[r2SCAN+rVV10] (0001)-oriented SiO2 in the α-quartz phase with an uncovered, siloxane-bridged surface, reaction N2H4 → NHNH2* + H* (dissociative adsorption), slab area 1.44 nm² per cell (remark: this method missed its lab check on barriers; another bond may react more easily; may be largely strain; the saddle covers only part of the step; the saddle may be that of another motion): reaction barrier with respect to the adsorbed initial state = 2.56 eV, TS energy relative to isolated reactants = 2.16 eV
[rev-vdW-DF2//r2SCAN+rVV10] (2×1)-reconstructed Ge(100) surface with each dimer atom capped by a single Br, etch step (*Ge)2(*GeBr)GeBr + H2O(g) → (*Ge)2(*GeBr)Ge(OH) + HBr(g) (H2O replacing Br), supercell cross-section 1.28 nm² (remark: r2SCAN+rVV10 missed its lab check on barriers): activation energy E_a with respect to the adsorbed reactant state = 1.08 eV, TS energy relative to isolated reactants = 0.62 eV, reverse activation barrier with respect to the adsorbed final state = 0.19 eV, largest forward energy span between any two states of the reaction profile, including desorption = 1.18 eV